First-principles data

[HSE06@PBE] (010) Al2InP3 surface (space group Imm2), 12.0 Å thin film: ionization energy = 5.97 eV
[PBEsol] Bi2InSbTe6, atomically thin sheet (remark: doubtful): ionization energy = 5.06 eV
[PBE+SOC] O2Zr, film with its surfaces parallel to the (001) planes, thickness of about 8 Å, with substitution of the outermost O by Se: ionization energy = 5.77 eV
[revPBE] Ga2PAs (space group P3m1), (11-20) surface, 5.9 Å film: ionization energy = 5.38 eV
[HSE06@PBE] (010) HgP4 surface (space group P2_1/c), 15.6 Å thin film: ionization energy = 5.25 eV
[r2SCAN] (111) cuprite-type Ag2O surface (space group Pn-3m), 8.0 Å thin film: ionization energy = 5.17 eV
[r2SCAN+rVV10] ordered ZrTe0.5S0.5Se, atomically thin sheet (remark: doubtful: the step to a band edge, which was taken from another method's bands, may not hold here): ionization energy = 5.22 eV
[PBEsol] (110) Cl2Zn surface (space group I-42d), 9.7 Å thin film: ionization energy = 7.64 eV
[BLYP] (11-20) PbSnTe2 surface (space group R-3m), 9.2 Å thin film: ionization energy = 4.39 eV
[PBEsol] (100) beta-Ga2O3 surface (space group C2/m), 17.9 Å thin film: ionization energy = 7.07 eV
[PW91] (010) NbO4Y surface (space group P2/c), 10.8 Å thin film: ionization energy = 7.07 eV
[rev-vdW-DF2] (11-20) LaO3Y surface (space group P3m1), 5.7 Å thin film: ionization energy = 3.99 eV
[PBE] WTeO6 (space group R-3), (10-10) surface, 5.9 Å film: ionization energy = 8.34 eV
[revPBE] (0001) beta-N4Si3 surface, 4.4 Å thin film: ionization energy = 5.58 eV
[LDA] CdSe, film with its surfaces parallel to the (110) planes, thickness of about 9 Å, with substitution of the outermost Se by Te: ionization energy = 5.44 eV
[HSE06@PBE] 4H-CdI2, atomically thin sheet, 1 monolayer: ionization energy = 6.85 eV
[HSE06@PBE] (11-20) ordered SrClBr0.5I0.5 surface (space group R3m), 4.8 Å thin film: ionization energy = 7.06 eV
[PBE] diamond-cubic Ge (space group Fd-3m), (001) surface, 7.1 Å film, hydrogen-capped: ionization energy = 4.93 eV
[r2SCAN] (001) rutile GeO2 surface (space group P4_2/mnm), 4.3 Å thin film: ionization energy = 7.21 eV
[PBE+D3(BJ)] BiSb5Se3Te6 (space group Cm), sheet, 2 layers: ionization energy = 4.79 eV
[RPBE] (010) AsGaIn2Sb2 surface (space group Imm2), 6.7 Å thin film: ionization energy = 4.39 eV
[r2SCAN] (001) IrSi surface (space group P2_13), 4.7 Å thin film: ionization energy = 4.85 eV
[PBE] In3GaP2As2 (space group Cm), (010) surface, 6.2 Å film: ionization energy = 5.14 eV
[LDA] NaNbO3 (space group R3c), (11-20) surface, 5.5 Å film: ionization energy = 5.93 eV